DFT (PBEsol) run on monoclinic ordered AlGe0.5Si0.5 (No. 8) finished: lowest zone-centre optic mode frequency (negative when imaginary) = 19.99 cm^-1
r2SCAN+rVV10 run on BeZn3Se2Te2 (Pmm2) finished: hole eff. mass (directional harmonic avg.) = 0.286 m0
r2SCAN+D3(BJ)+SOC run on Cu2CdSnSe2S2 (Fmm2) finished: E_f = -0.5 eV per atom
HSE06+D3(BJ) run on rhombohedral Sb2Se2Te (No. 160), -2.4% [1-100] uniaxial strain finished: computed band gap E_g = 0.4 eV
DFT (PBEsol) run on tetragonal TaRhPtPd (No. 119) finished: Debye temperature derived from elastic moduli = 366.2 K
PET-MAD-S 1.6 (machine-learned potential) run on orthorhombic PbTi2O5 (No. 59) (remark: without LO-TO splitting) finished: maximum zone-center phonon frequency (no LO-TO splitting) = 859 cm^-1
DFT (PBEsol) run on monoclinic SrCa2PbSe4 (No. 10) finished: static relative permittivity = 18
rev-vdW-DF2 run on rhombohedral Te2Se (No. 160), biaxial ε_∥ = +2.4%, (0001) plane finished: atomic volume = 31 A^3/atom